Pb3Ti2Br4 (P-3m1) was studied in r2SCAN, for the best-conducting or the mean polarisation, where its lowest plasmon resonance energy (max-conductivity or avg. polarization) equals 4.43 eV.
orthorhombic Zr3Ru2Pd (Cmmm) (wavelength: 633, thickness: 10) was studied in PBE, for the best-conducting or the mean polarisation, where its lowest plasmon resonance energy (max-conductivity or avg. polarization) equals 11.47 eV.
orthorhombic TiHO (Pmmn) was studied in r2SCAN, for the best-conducting or the mean polarisation, where its lowest plasmon resonance energy (max-conductivity or avg. polarization) equals 3.04 eV.
Within r2SCAN+rVV10, for the best-conducting or the mean polarisation, rhombohedral PdTe4Se3 (R-3m) is found to have a lowest plasmon resonance energy (max-conductivity or avg. polarization) of 5.95 eV.
Within r2SCAN+rVV10, for the best-conducting or the mean polarisation, rhombohedral Li2Ca5Hf10N16 (R-3m) is found to have a lowest plasmon resonance energy (max-conductivity or avg. polarization) of 1.71 eV.
Within PBEsol, for the best-conducting or the mean polarisation, Th2SbTe5 (Amm2) (wavelength: 800, thickness: 10) (remark: above a zero of ε1 at 1.88 eV that is too damped to count) is found to have a lowest plasmon resonance energy (max-conductivity or avg. polarization) of 15.94 eV.
Within r2SCAN, for the best-conducting or the mean polarisation, rhombohedral Ac2PI (R-3m) (wavelength: 633, thickness: 10) is found to have a lowest plasmon resonance energy (max-conductivity or avg. polarization) of 11.38 eV.
Within r2SCAN+rVV10, for the best-conducting or the mean polarisation, trigonal ordered AgTe1.25Se0.75 (P-3m1) is found to have a lowest plasmon resonance energy (max-conductivity or avg. polarization) of 17.83 eV.
cubic Zr7ZnP8 (Fm-3m) was studied in r2SCAN, for the best-conducting or the mean polarisation (remark: above a zero of ε1 at 1.52 eV that is too damped to count), where its lowest plasmon resonance energy (max-conductivity or avg. polarization) equals 18.86 eV.
Within PBEsol, for the best-conducting or the mean polarisation, cubic LuYAu2 (Fm-3m) (wavelength: 633, thickness: 10) (remark: above a zero of ε1 at 2.37 eV that is too damped to count) is found to have a lowest plasmon resonance energy (max-conductivity or avg. polarization) of 11.04 eV.
Within r2SCAN+rVV10, for the best-conducting or the mean polarisation, Zr2CCl2 (P-3m1) is found to have a lowest plasmon resonance energy (max-conductivity or avg. polarization) of 9.99 eV.
Within PBEsol, for the best-conducting or the mean polarisation, orthorhombic NaHg (Cmmm) (wavelength: 800, thickness: 10) is found to have a lowest plasmon resonance energy (max-conductivity or avg. polarization) of 1.84 eV.
Within r2SCAN, for the best-conducting or the mean polarisation, orthorhombic LiCuS4 (Pna21) is found to have a lowest plasmon resonance energy (max-conductivity or avg. polarization) of 1.92 eV.
MgCuGa (Imma) was studied in r2SCAN, for the best-conducting or the mean polarisation, where its lowest plasmon resonance energy (max-conductivity or avg. polarization) equals 14.01 eV.
rhombohedral K2BaCu3As3 (R-3c) was studied in r2SCAN+rVV10, for the best-conducting or the mean polarisation (remark: above a zero of ε1 at 2.25 eV that is too damped to count), where its lowest plasmon resonance energy (max-conductivity or avg. polarization) equals 11.79 eV.
orthorhombic Ca2GaN (Cmcm) was studied in r2SCAN+rVV10, for the best-conducting or the mean polarisation (remark: above a zero of ε1 at 0.41 eV that is too damped to count), where its lowest plasmon resonance energy (max-conductivity or avg. polarization) equals 11.34 eV.
Within r2SCAN+rVV10, for the best-conducting or the mean polarisation, trigonal Li4Zn5Si3 (P3m1) is found to have a lowest plasmon resonance energy (max-conductivity or avg. polarization) of 14.26 eV.
Within r2SCAN+rVV10, for the best-conducting or the mean polarisation, trigonal Na3NiGaSi (P-3m1) is found to have a lowest plasmon resonance energy (max-conductivity or avg. polarization) of 10.85 eV.
monoclinic SrIn2Sn2 (C2/m) was studied in r2SCAN, for the best-conducting or the mean polarisation, where its lowest plasmon resonance energy (max-conductivity or avg. polarization) equals 11.44 eV.
Within r2SCAN, for the best-conducting or the mean polarisation, Y2MgZn2 (I4/mmm) is found to have a lowest plasmon resonance energy (max-conductivity or avg. polarization) of 12.07 eV.
trigonal Ba4Mo8N17 (P312) (wavelength: 555, thickness: 200) was studied in PBEsol, for the best-conducting or the mean polarisation (remark: above a zero of ε1 at 0.24 eV that is too damped to count), where its lowest plasmon resonance energy (max-conductivity or avg. polarization) equals 12.06 eV.
rhombohedral Na2Au2Sn (R-3m) (wavelength: 633, thickness: 10) was studied in PBEsol, for the best-conducting or the mean polarisation, where its lowest plasmon resonance energy (max-conductivity or avg. polarization) equals 9.00 eV.
tetragonal Th2Pd2Se (I4/mmm) (wavelength: 633, thickness: 10) was studied in r2SCAN+rVV10, for the best-conducting or the mean polarisation, where its lowest plasmon resonance energy (max-conductivity or avg. polarization) equals 12.56 eV.
Within r2SCAN, for the best-conducting or the mean polarisation, SrSbSeIF (P4/nmm) is found to have a lowest plasmon resonance energy (max-conductivity or avg. polarization) of 3.67 eV.
tetragonal NaSc4Se5 (I4/m) was studied in r2SCAN+rVV10, for the best-conducting or the mean polarisation, where its lowest plasmon resonance energy (max-conductivity or avg. polarization) equals 1.98 eV.
cubic Sc2Ir6C (Fm-3m) was studied in r2SCAN, for the best-conducting or the mean polarisation, where its lowest plasmon resonance energy (max-conductivity or avg. polarization) equals 14.21 eV.
Within r2SCAN, for the best-conducting or the mean polarisation, rhombohedral Sr2MgAl3 (R-3m) is found to have a lowest plasmon resonance energy (max-conductivity or avg. polarization) of 11.76 eV.
Within r2SCAN+rVV10, for the best-conducting or the mean polarisation, cubic ZrReRuAl (F-43m) is found to have a lowest plasmon resonance energy (max-conductivity or avg. polarization) of 18.83 eV.
Within r2SCAN, for the best-conducting or the mean polarisation, monoclinic AcGaO (P21/m) (wavelength: 1064, thickness: 10) (remark: above a zero of ε1 at 1.30 eV that is too damped to count) is found to have a lowest plasmon resonance energy (max-conductivity or avg. polarization) of 10.44 eV.
BaMgIn3 (I-4m2) was studied in r2SCAN, for the best-conducting or the mean polarisation (remark: above a zero of ε1 at 1.02 eV that is too damped to count), where its lowest plasmon resonance energy (max-conductivity or avg. polarization) equals 10.59 eV.
Within r2SCAN+rVV10, for the best-conducting or the mean polarisation, trigonal ordered Hf1.5Ti0.5NCl2 (P3m1) is found to have a lowest plasmon resonance energy (max-conductivity or avg. polarization) of 22.42 eV.
Within PBE, for the best-conducting or the mean polarisation, orthorhombic ScMgGe (Pnma) (wavelength: 633, thickness: 10) is found to have a lowest plasmon resonance energy (max-conductivity or avg. polarization) of 14.44 eV.